DFT results

PBEsol predicts that a film, in (001) orientation, of Co2Ag2Cu (roughly 11 angstroms thick, using the ordered phase's crystallographic axes) has a magnetic moment of 0.69 Bohr magnetons per atom.
HISS gives the (110) facet of Cs2InCrI6 (Fm-3m) (slab thickness = 8.3 Å) (remark: not the ground state) a magnetic moment of 0.30 Bohr magnetons per atom.
HSEsol gives the (100) facet of Li2TlMnBr6 (P-1) (slab thickness = 10.4 Å) a magnetic moment of 0.40 Bohr magnetons per atom.
PBEsol gives the (110) facet of Co8Si (I4/mmm) (slab thickness = 20.8 Å) a magnetic moment of 1.25 Bohr magnetons per atom.
PBEsol predicts that the (110) facet of IrCo2Ni2Al5 (P4mm) (slab thickness = 4.1 Å) has a magnetic moment of 0.04 Bohr magnetons per atom.
HSE06 gives GdBiS3 (Cm) a magnetic moment of 1.40 Bohr magnetons per atom.
PBEsol predicts that the (11-20) surface of CsInVCl6 (P312) (9.8 Å film) (remark: not the ground state; doubtful: the cells may differ in a second way, such as a distortion that only some of them made, so their differences needn't come from the stated change) has a magnetic moment of 0.26 Bohr magnetons per atom.
PBEsol gives the (001) facet of Fe2Ge (I4/mmm) (slab thickness = 11.6 Å) a magnetic moment of 1.45 Bohr magnetons per atom.
LDA gives the (100) facet of NpIr2Si2 (P4/nmm) (slab thickness = 8.2 Å) (remark: not the ground state) a magnetic moment of 0.74 Bohr magnetons per atom.
PBEsol predicts that the (10-10) surface of Ti6CoSe2 (P-62m) (11.9 Å film) has a magnetic moment of 0.10 Bohr magnetons per atom.
HSE06 predicts that the (010) surface of SrVO3 (P21/m) (4.0 Å film) has a magnetic moment of 0.20 Bohr magnetons per atom.
r2SCAN gives IrCo2 (P-6m2) (remark: not the ground state) a magnetic moment of 1.44 Bohr magnetons per atom.
PBEsol gives the (100) facet of YFePdSi2 (I-4m2) (slab thickness = 7.9 Å) a magnetic moment of 0.11 Bohr magnetons per atom.
HSE06 gives MnPdS2 (R-3m) a magnetic moment of 0.75 Bohr magnetons per atom.
GAM gives Co4Ni (Immm) a magnetic moment of 1.54 Bohr magnetons per atom.
HSE03 predicts that the (11-20) surface of Co3Ni (R-3m) (7.3 Å film) has a magnetic moment of 1.67 Bohr magnetons per atom.